Calculated properties

formula, system, method, remark, result
"amorphous mixed oxide of indium, gallium and zinc in the atomic proportions 1:3:2", "O atom (bonded to 2 Ga and 2 Zn; 3.33 Å from the defect) at an O vacancy (charge 0; the missing O was bonded to 2 Ga and 2 Zn; nearest metals Zn at 1.5 Å, Ga at 1.5 Å, Zn at 2.3 Å, Ga at 2.3 Å and Ga at 3.5 Å)", LAK on r²SCAN geometries, such values missed their lab check; a learned potential made the glass, C_Q (e²qQ/h) of ¹⁷O 2.19 MHz
amorphous In-Ga-Zn oxide (In:Ga:Zn = 1:2:1), "O atom (bonded to 2 In and 1 Ga; 2.56 Å from the defect) at an O vacancy (charge 0; the missing O was bonded to 1 In and 2 Ga; nearest metals Ga at 1.5 Å, Ga at 1.6 Å, In at 2.3 Å, Zn at 2.9 Å and Zn at 2.9 Å)", r²SCAN, such values missed their lab check; a learned potential made the glass, C_Q (e²qQ/h) of ¹⁷O 6.77 MHz; asymmetry ηQ of the quadrupole coupling tensor 0.34